{"compound": "fluorine substituting for oxygen in amorphous gallium zinc oxide with Ga:Zn = 2:1", "system": "charge -1, as a fluoride ion, with two electrons trapped near it, with F bonded to Ga at 1.95 Å, Ga at 1.97 Å, Zn at 2.33 Å", "method": "r²SCAN", "remark": "a learned potential made the glass", "harmonic frequency of the defect's highest localized mode with the host clamped [cm^-1]": 432, "Bader charge on that F atom [e]": -0.80}
{"compound": "O_i in a-In-Ga-Zn-O (In:Ga:Zn = 4:1:1)", "system": "charge -2, as an oxide ion, with O bonded to Ga at 1.91 Å, In at 2.10 Å, In at 2.20 Å", "method": "r²SCAN", "remark": "a learned potential made the glass", "harmonic frequency of the defect's highest localized mode with the host clamped [cm^-1]": 567, "Bader charge on that O atom [e]": -1.32}